Simulation summary

[DFT (r2SCAN)] Ge2Bi2Se5, sheet, -0.5% biaxial strain in its plane: electron effective mass = 0.13 m_e